DFT results

formula & space group & case & theory & remark & result \\
\hline
Ti-site co-substituted α-PbO2-type TiO2 (1 Ga + 1 Ta, 8-f.u. cell) & - & stress-free P1 structure, lowest-energy arrangement identified & r²SCAN+rVV10 & not checked against measurements; the α-PbO2-type cell's phonons weren't tested & mean Ti–X distance (X = bonded atom) 1.940 Å; ECN of Ti 5.5; mean Ta–X distance (X = bonded atom) 1.972 Å; ECN of Ta 5.8; mean Ga–X distance (X = bonded atom) 1.977 Å; ECN of Ga 5.8 \\
CFC(O)O* on Ru(0001) & - & - & optB88-vdW//rev-vdW-DF2 & the same calculation in rev-vdW-DF2 missed its lab check & formation energy relative to H2O(g), CH4(g), HF(g) and H2(g) 3.36 eV \\
about 10 Å of melt-quenched W2C sandwiched between fcc Cu(111) contacts & - & mean of 3 small samples, listed from the bottom up, close-packed rows parallel, the two leads twinned & r²SCAN & this method missed its lab check; a learned potential made the glass & rigid work of separation at the weakest rigid cut 3.11 J/m2; work of separation with relaxation, at the weakest rigid cut 2.92 J/m2 \\
TiN(111), with a full layer of O in the places of the next N, and H on one O in three versus amorphous SiO2 with 4.1 OH per nm² & - & initial uptake of tricarbonyl(trimethylenemethane)ruthenium after the inhibitor butylphosphonic acid (100 Pa; a full layer wherever it stays), precursor at 10 Pa & transition-state theory on r²SCAN+rVV10 (no better than guessing on published processes) & this method missed its lab check on sticking probabilities; first steps on ideal surfaces, not a film's selectivity; one patch of a glass that a learned potential made; the limits are for a further step that takes 1 s or no time; the reference surface relaxed to a lower form; the slab has a lower form; this approach missed its lab check on selectivity; uptake on SiO2 may be too high; uptake on oxidised TiN is rough & lower limit of log10 of the uptake rate on oxidised TiN over that on SiO2 at 350 °C 2.4; upper limit of the common logarithm of the ratio of the uptake rate on oxidized TiN to that on SiO2 at 350 °C 3.9 \\
interstitial hydrogen in amorphous InGaZnO4 & - & sample #2, 168 atoms & HSE06 (relaxed in HSE06) + transition-state theory with r²SCAN prefactors & a learned potential made the glass; the activation energy is too high, to judge by measurements & effective activation energy of defect diffusion, charge state +1, 100 to 400 °C 1.09 eV; log D_0 (base 10, D_0 in cm²/s) from the Arrhenius relation D = D_0 exp(-E_a/kT), q = +1, 100 to 400 °C -2.0 \\
gaseous Ru(C2H5)I(CO)3 & - & - & ωB97X-D3(BJ) & - & molecular dipole moment 2.98 D \\
cubic Y2O3 & Ia-3 & Au on Y's site, on the 24d site with 6 O neighbours at a mean 2.28 Å & r²SCAN with HSE06 band edges & a further charge may be stable & max. stable charge state q 2 e; minimum stable charge state -2 e \\
alpha-quartz SiO2 & P3221, No. 154 & Mg substituting for Si complexed with B substituting for Si, charge 0, C1 symmetry, local vibrational mode: the highest of 4 & r²SCAN & its lab check passed, but had no case like this & isotopic shift Δν in the harmonic approximation (¹⁰B relative to ¹¹B at the B atom of the defect) 39.3 cm^-1 \\
Ta monovacancy in a-Ta4N5 & - & mean across local environments, one per site & RPBE on r²SCAN geometries & not checked against measurements; a learned potential made the glass; sites were chosen for an easy hop of the host's atom & vacancy migration barrier via a neighboring Ta atom 0.94 eV \\
amorphous In-Ga-Zn-O (In:Ga:Zn = 1:3:2) & - & H atom (of a hydroxyl; nearest O at 0.995 and 1.63 Å; its O has Ga at 1.90 Å (which has 4 O), Ga at 1.96 Å (4 O)) at an O vacancy holding two H (charge +2; as one H on metal and a hydroxyl; the missing O was bonded to 2 In and 1 Ga; nearest metals Ga at 1.9 Å, In at 2.1 Å, In at 2.2 Å, Ga at 3.2 Å and Ga at 3.2 Å) & r²SCAN & such values missed their lab check, which had only other elements; a learned potential made the glass & ²H quadrupolar coupling constant (C_Q) 0.202 MHz; asymmetry parameter of the nuclear quadrupole interaction 0.10 \\
gaseous SiH3(SiMe3) & - & name: (trimethylsilyl)silane & ωB97M-V//ωB97X-D3(BJ) & - & Si 3p character of the orbital vacated on vertical ionization 61 %; H 1s character of the orbital vacated on vertical ionization 16 %; C 2p character of the orbital vacated on vertical ionization 16 %; r.m.s. radius of the orbital that loses an electron on vertical ionisation 2.0 Å \\
homogeneous gas reaction in which Rh(CH2CHCH2)(CO)2 and Si2H6 swap ligands to yield RhH(CO)2 and CH2CHCH2SiH2SiH3 & - & - & ωB97M-V//ωB97X-D3(BJ) & not checked against measurements; a lower saddle may exist & 298 K enthalpy of the transition structure for elementary step 2 of 2 on the singlet PES relative to infinitely separated reactants 47.0 kJ mol⁻¹ \\
the gas-phase reaction CH3NCNCH3 → CH3NC + CH3N & - & - & a collision-limit estimate on ωB97M-V//PBE0-D3(BJ) with Lindemann falloff & not checked against measurements; the products need a change of spin & decadic logarithm of the maximum rate coefficient in s⁻¹ at 300 °C in 100 Pa of N2 -11.2 \\
reaction Ti(Cp)* → Ti* + (Cp)* on Si-terminated C54-TiSi2(111) & - & - & rev-vdW-DF2 & this method missed its lab check & activation energy from the adsorbed reactant 2.32 eV \\
monoclinic HfO2 & P21/c & interstitial Al, in the lowest form on its migration path & HSE & not checked against measurements & relaxation volume at charge +3, Fermi level at the top of the valence band 7.5 Å^3; defect relaxation volume in charge state +3 at E_F = E_CBM 7.7 Å^3 \\
otherwise H-covered Si(110) & - & band of the bend of GeH bonded to two Ge and two Si (2 modes per cell) at the reacting site after the step GeH3* → GeH* + H2(g) (at two bonded surface atoms (Ge-GeH3 and Ge-H)), 1.3 nm² cell & GGA-PBEsol & the product may have lower forms & harmonic vibrational frequency (intensity-weighted average) 537 cm^-1 \\
gaseous MoO2(OH)2 & - & name: dihydroxodioxomolybdenum & CCSD(T)//ωB97X-D3(BJ) & not checked against measurements & vertical ionization potential 11.57 eV; IE_ad 11.01 eV; EA_vert 0.06 eV; electron affinity (adiabatic) 1.45 eV; vertical electron detachment energy of the anion 2.38 eV \\
the gas-phase ion-pair formation e⁻ + Al(NCO)2 → Al(NCO)⁺ + NCO⁻ + e⁻ & - & - & PBE0-D3(BJ)//ωB97X-D3(BJ) & not checked against measurements & E_th (thermochemical, 0 K) 8.93 eV \\
SiC (polytype 3C, space group F-43m, dopant B, C-site dopant occupancy 6.25%, concentration 3.0×10²¹ cm⁻³) & - & neutral dopants on a regular lattice, r2SCAN cell of the dopant-free crystal, SOC off & r²SCAN & not checked against measurements & number of free holes per dopant atom 1 \\
amorphous In-Ga-Zn-O (In:Ga:Zn = 1:2:1) & - & Ga atom (bonded to 4 O at 1.82 to 1.91 Å) (the lower in coupling of 2 such), quenched sample no. 1, free of defects & r²SCAN & such values missed their lab check; a learned potential made the glass & ⁷¹Ga quadrupolar coupling constant C_Q 21.3 MHz; asymmetry parameter of the nuclear quadrupole interaction 0.40 \\
4H-SiC & - & interstitial Ta atom, energetically preferred configuration in each charge state & r²SCAN & not checked against measurements & P_min (q = +1, E_F at VBM), lowest principal value of the elastic dipole tensor P_ij (P > 0 for expansion) 24.9 eV; median eigenvalue of P_ij for q = +1 and E_F = E_v (positive = lattice expansion) 25.5 eV; highest principal component of the elastic dipole tensor, P_max (charge state +1, Fermi level at the valence band maximum, positive for expansion of the host) 30.0 eV \\
first transition state of Y-O bond breaking in the aqueous etching of Y2O3 by HF (modeled with the Y(OH)F(H2O)-OY(OH)2(H2O) cluster) & - & 3 further explicit waters, etchant at 1 mol/L, a path on which the metal first binds the new group; at this point: Y-F forms & B3LYP-D4/C-PCM & - & Y–O distance to the leaving group 2.268 Å; magnitude of the imaginary vibrational frequency 102 cm^-1; length of the forming Y–F bond 3.028 Å; angle between the forming bond and the leaving-group bond 74 degrees \\
SrIrIn2 & Cmcm, No. 63 & after r2SCAN structural relaxation, unit cell with a < c < b & GGA-PBEsol & - & areal ballistic conductance for transport normal to the (001) plane 0.449 ×10¹⁵ S/m²; areal ballistic conductance for transport normal to the (100) plane 0.513 ×10¹⁵ S/m²; areal ballistic conductance for transport normal to the (010) plane 0.267 ×10¹⁵ S/m²; areal ballistic conductance for transport normal to the (110) plane 0.491 ×10¹⁵ S/m²; areal ballistic conductance for transport normal to the (101) plane 0.501 ×10¹⁵ S/m²; areal ballistic conductance for transport normal to the (011) plane 0.417 ×10¹⁵ S/m² \\
wurtzite AlN & - & As substituting for N, charge +2, spin 1, about Cs symmetry, nucleus: Al with 3 N at 1.84 to 1.86 Å and 1 As at 2.31 Å, 2.31 Å from the atom with the most spin & r²SCAN on HSE06 geometries & - & ²⁷Al C_Q 10.5 MHz; spin-up minus spin-down electron count in the atom's Voronoi cell 0.018 electrons \\
amorphous In-Ga-Zn-O (In:Ga:Zn = 2:1:2) & - & O atom (of a hydroxyl; neighbours Zn at 1.94 Å (which has 4 O), In at 2.06 Å (5 O); H at 0.979 Å; 0.98 Å from the defect) at interstitial H (charge +1; as a hydroxyl; nearest metals Zn at 2.5 Å, Zn at 2.5 Å, Zn at 2.5 Å, In at 2.6 Å and In at 2.7 Å) & HSE06 ΔSCF on r²SCAN geometries & a learned potential made the glass; the structure isn't a minimum in HSE06; without the cell's charged background, about 0.2 eV higher per unit of positive charge & E_B(O 1s) − ⟨E_B(O 1s, defect-free film)⟩ 0.79 eV \\
gas-phase dissociative electron attachment e⁻ + HfCp2(NH2) → HfCp(NH2)⁻ + Cp & - & - & r²SCAN-D4//ωB97X-D3(BJ) & not checked against measurements & E_th (thermochemical, 0 K) 4.31 eV \\
the gas-phase dissociative ionization e⁻ + MeOH → CH2OH + H⁺ + 2 e⁻ & - & parent molecule: methanol & B2GP-PLYP-D3(BJ)//ωB97X-D3(BJ) & this method's mean absolute error is over its lab check's limit & E_th (thermochemical, 0 K) 17.56 eV \\
Ir(CH2CHCH2)_ads → Ir_ads + CH2CHCH2_ads step on the Al/Ir-terminated IrAl(110) surface & - & - & harmonic transition-state theory on optB88-vdW//rev-vdW-DF2 & the same calculation in rev-vdW-DF2 missed its lab check on barriers; DFT didn't follow the whole path & log10(k_f/s⁻¹) at 200 °C -2.7; log10(k_f/s⁻¹) at 300 °C 0.0; log10(k_f/s⁻¹) at 400 °C 1.9; log₁₀(k_−1/s⁻¹), reverse step, per site with θ = 1 for each reacting adsorbate, T = 300 °C 5.5 \\
amorphous In-Ga-Zn oxide (In:Ga:Zn = 2:1:3) & - & O atom (neighbours Zn at 1.94 Å (which has 4 O), Zn at 2.03 Å (4 O), In at 2.10 Å (6 O), Zn at 2.13 Å (4 O)), defect-free, quenched sample 2 & LAK ΔSCF on r²SCAN geometries & not checked against measurements; a learned potential made the glass & E_B(O 1s) − ⟨E_B(O 1s, defect-free film)⟩ 0.02 eV \\
clean rhodium (111) surface & - & ordered monolayer of the thiol C8H18S (R-SH → RS* + ½ H2, R = octyl), 4.02 molecules per square nanometre, with 1 in the computational cell & r²SCAN+rVV10 on rev-vdW-DF2 geometries & not checked against measurements & energy of reaction per attached molecule starting from the unfunctionalised substrate and the gas (negative if downhill) -2.83 eV; Φ_bare 5.24 eV \\
zinc blende AlAs & F-43m, No. 216 & In substituting for Al, zero net charge & HSE06 (partly with r²SCAN force constants) + T-matrix and Boltzmann transport & the same calculation in r2SCAN missed its lab check & lattice thermal conductivity (LTC) with 1 × 10^17 defects/cm^3 at T = 300 K 99.6 W/mK; lattice thermal conductivity at 300 K for a defect concentration of 1 × 10¹⁸ cm⁻³ 95.8 W/mK; lattice heat conductivity for 1 × 10¹⁹ defects per cubic centimeter at 300 K 76.9 W/mK; 300 K lattice thermal conductivity at a defect density of 1E20 cm-3 39.5 W/mK; k_L (300 K, defect conc. 1e21 cm⁻³) 14.7 W/mK \\
gaseous CHI & - & name: iodomethylene & PBE0-D3(BJ)//ωB97X-D3(BJ) & not checked against measurements & vertical electron detachment energy of the anion 2.00 eV \\